Calculated properties

We ran PET-OMat-S (machine-learned potential) on a neutral missing nitrogen atom in Ca4In2N in I41/amd, no. 141 (28-atom supercell, elemental reference states) and found that its energy of formation is 2.77 eV. We ran PET-OMat-S (machine-learned potential) on AuAlC2N4(010) surface in C2/m, no. 12 (d_slab = 6.3 Å) and found that its surface energy σ is -0.04 J m⁻². We ran PET-MAD-S 1.6+D3(BJ) (machine-learned potential) on AlIn2P2As in Cm and found that its Hill shear modulus is 33.39 GPa, its VRH Young's modulus is 86.10 GPa, its highest Γ-point phonon frequency of the simulation cell is 421.2 cm⁻¹, its energy relative to the composition-weighted average of In3P2As and Al3P2As in their Cm forms is 13.68 meV/atom, its Poisson's ratio (Hill) is 0.289 and its estimated Vickers hardness (empirical correlation) is 5.042 GPa. When a neutral missing gallium atom in ZnGa2S2Se2 in Cmm2, no. 35 (supercell size: 28 atoms) is calculated with GGA-PBEsol, the net spin magnetisation per cell is 1 μB and the maximum local spin moment is 0.207 μB.